DFT results

tin(IV) nitride (Sn3N4) in P31c
functional: GGA-PBE
modulus of rigidity (Hill average): 44.19 GPa
E_VRH: 117.0 GPa
elastic tensor component C11: 171.4 GPa
elastic tensor component C12: 82.95 GPa
elastic tensor component C13: 76.63 GPa
measured: Sn3N4 (γ, spinel, Fd-3m): shear modulus 64 GPa (nanoindentation)

Al3P2As in P3m1
functional: MACE-MPA-0 (machine-learned potential)
modulus of rigidity (Hill average): 41.08 GPa
E_VRH: 107.4 GPa
elastic tensor component C11: 157.2 GPa
elastic tensor component C12: 64.91 GPa
elastic tensor component C13: 55.10 GPa
elastic tensor component C33: 169.0 GPa

CaHgBr3 in R3c
functional: PET-MAD-S 1.6 (machine-learned potential)
modulus of rigidity (Hill average): 5.68 GPa
E_VRH: 15.94 GPa
elastic tensor component C11: 34.51 GPa
elastic tensor component C12: 27.76 GPa
elastic tensor component C13: 23.55 GPa
elastic tensor component C33: 32.31 GPa

MnCoF4 in Cmmm
functional: PET-OMat-S (machine-learned potential)
modulus of rigidity (Hill average): 28.72 GPa
E_VRH: 77.93 GPa

Ba2ZrSnO6 in P4/mmm
functional: GGA-PBEsol
modulus of rigidity (Hill average): 96.78 GPa
E_VRH: 241.1 GPa
elastic tensor component C11: 302.5 GPa
elastic tensor component C12: 82.68 GPa
elastic tensor component C13: 85.39 GPa

TiWNbCo9 in P4mm
functional: MACE-MPA-0 (machine-learned potential)
modulus of rigidity (Hill average): 118.2 GPa
E_VRH: 301.0 GPa
elastic tensor component C11: 339.1 GPa
elastic tensor component C12: 167.1 GPa
elastic tensor component C13: 163.2 GPa
elastic tensor component C33: 330.8 GPa

ordered LiTa0.5Nb0.5Se3 in R3
functional: SevenNet-l3i5 (machine-learned potential)
modulus of rigidity (Hill average): 11.30 GPa
E_VRH: 30.85 GPa
elastic tensor component C11: 55.13 GPa
elastic tensor component C12: 22.86 GPa
elastic tensor component C13: 30.89 GPa
elastic tensor component C33: 68.20 GPa

ordered Sc0.6In0.2Al0.2N in C2/c
functional: PET-OMat-S (machine-learned potential)
modulus of rigidity (Hill average): 124.6 GPa
E_VRH: 308.9 GPa
max. Γ phonon freq. (computed cell): 647.1 cm-1
relative energy vs. Imm2 ordering: -14.54 meV/atom
Poisson's ratio from the Hill-averaged bulk and shear moduli: 0.239
longitudinal wave velocity of the polycrystalline aggregate: 8.419 km/s

WNb3 in P2/m
functional: PET-OMat-S (machine-learned potential)
modulus of rigidity (Hill average): 24.04 GPa
E_VRH: 69.29 GPa
Poisson's ratio from the Hill-averaged bulk and shear moduli: 0.441
longitudinal wave velocity of the polycrystalline aggregate: 4.584 km/s
transverse elastic wave velocity in the polycrystal: 1.486 km/s
Θ_D (elastic): 193.5 K

Zr4S4SeTe3 in R3m
functional: PET-MAD-S 1.6 (machine-learned potential)
modulus of rigidity (Hill average): 22.35 GPa
E_VRH: 55.96 GPa
elastic tensor component C11: 74.28 GPa
elastic tensor component C12: 24.08 GPa
elastic tensor component C13: 18.92 GPa
elastic tensor component C33: 66.87 GPa

InAlBi2 in P3m1, on the lattice of InAlSb2
functional: PET-OMAD-S (machine-learned potential)
modulus of rigidity (Hill average): 13.23 GPa
E_VRH: 36.80 GPa
elastic tensor component C11: 72.65 GPa
elastic tensor component C12: 52.04 GPa
elastic tensor component C13: 41.66 GPa
elastic tensor component C33: 91.48 GPa

Ga2O3 in P-3m1
functional: GGA-PBE
modulus of rigidity (Hill average): 14.48 GPa
E_VRH: 39.70 GPa
elastic tensor component C11: 227.0 GPa
elastic tensor component C12: 187.1 GPa
elastic tensor component C13: 6.99 GPa
measured: Ga2O3 (β, C2/m): shear modulus 88 GPa (Voigt average from measured single-crystal stiffnesses), Young's modulus 228 GPa (Voigt average from measured single-crystal stiffnesses)

GaB2N2P in P3m1
functional: PET-OMAD-S (machine-learned potential)
modulus of rigidity (Hill average): 111.2 GPa
E_VRH: 282.1 GPa
elastic tensor component C11: 317.4 GPa
elastic tensor component C12: 160.5 GPa
elastic tensor component C13: 94.27 GPa
elastic tensor component C33: 507.0 GPa

ordered Sn0.5Si0.5Se2 in I-4
functional: MACE-MPA-0 (machine-learned potential)
modulus of rigidity (Hill average): 9.53 GPa
E_VRH: 23.59 GPa
elastic tensor component C11: 27.73 GPa
elastic tensor component C12: 0.72 GPa
elastic tensor component C13: 14.24 GPa
elastic tensor component C33: 27.70 GPa

MnCo4 in R-3m
functional: MACE-MPA-0 (machine-learned potential)
modulus of rigidity (Hill average): 86.68 GPa
E_VRH: 220.0 GPa
elastic tensor component C11: 306.1 GPa
elastic tensor component C12: 103.9 GPa
elastic tensor component C13: 71.63 GPa
elastic tensor component C33: 322.2 GPa

ordered MgSn0.5Si0.5O3 in R3
functional: r²SCAN
modulus of rigidity (Hill average): 103.0 GPa
E_VRH: 258.7 GPa
elastic tensor component C11: 373.9 GPa
elastic tensor component C12: 142.7 GPa
elastic tensor component C13: 76.91 GPa

diamond-cubic Ge in Fd-3m
functional: LDA
modulus of rigidity (Hill average): 50.66 GPa
E_VRH: 122.6 GPa
elastic tensor component C11: 120.0 GPa
elastic tensor component C12: 45.76 GPa
elastic tensor component C44: 62.41 GPa
Poisson's ratio from the Hill-averaged bulk and shear moduli: 0.210
measured: shear modulus 52 GPa (300 K), Young's modulus 132 GPa, C11 128.9 GPa (single crystal, 298 K), C12 47.9 GPa (diamond, single crystal), C44 67 GPa (cubic, single crystal, 298 K, adiabatic), Poisson's ratio 0.278 (cubic)

H2CdO2 in P-3m1
functional: r2SCAN+D4
modulus of rigidity (Hill average): 26.59 GPa
E_VRH: 68.77 GPa
elastic tensor component C11: 122.8 GPa
elastic tensor component C12: 59.65 GPa
elastic tensor component C13: 28.16 GPa

Y2PTe2S in P-3m1
functional: SevenNet-0 (machine-learned potential)
remark: doubtful: it relaxed to a cell whose proportions differ from the given one's by over 8%
modulus of rigidity (Hill average): 32.21 GPa
E_VRH: 84.36 GPa
elastic tensor component C11: 105.8 GPa
elastic tensor component C12: 40.58 GPa
elastic tensor component C13: 66.63 GPa
elastic tensor component C33: 118.6 GPa

SbTaO4 in Cmmm
functional: MACE-MPA-0+D3(BJ) (machine-learned potential)
modulus of rigidity (Hill average): 50.20 GPa
E_VRH: 136.1 GPa
Poisson's ratio from the Hill-averaged bulk and shear moduli: 0.356
longitudinal wave velocity of the polycrystalline aggregate: 5.533 km/s
transverse elastic wave velocity in the polycrystal: 2.617 km/s
Θ_D (elastic): 365.1 K

TiNb2CN2 in I4mm
functional: MACE-MPA-0 (machine-learned potential)
modulus of rigidity (Hill average): 141.5 GPa
E_VRH: 364.7 GPa
elastic tensor component C11: 504.0 GPa
elastic tensor component C12: 277.6 GPa
elastic tensor component C13: 149.0 GPa
elastic tensor component C33: 461.4 GPa

Cs2KGaF6 in Fm-3m
functional: PET-OMAD-S (machine-learned potential)
modulus of rigidity (Hill average): 18.47 GPa
E_VRH: 47.55 GPa
elastic tensor component C11: 70.98 GPa
elastic tensor component C12: 20.35 GPa
elastic tensor component C44: 14.93 GPa
Poisson's ratio from the Hill-averaged bulk and shear moduli: 0.287

Fe2Ni in Fm-3m
functional: MACE-MPA-0 (machine-learned potential)
modulus of rigidity (Hill average): 15.91 GPa
E_VRH: 45.69 GPa
elastic tensor component C11: 148.6 GPa
elastic tensor component C12: 104.0 GPa
elastic tensor component C44: 12.66 GPa
Poisson's ratio from the Hill-averaged bulk and shear moduli: 0.436

B2PAs in P-4m2
functional: GGA-PBEsol
modulus of rigidity (Hill average): 143.8 GPa
E_VRH: 329.4 GPa
elastic tensor component C11: 362.4 GPa
elastic tensor component C12: 26.09 GPa
elastic tensor component C13: 77.17 GPa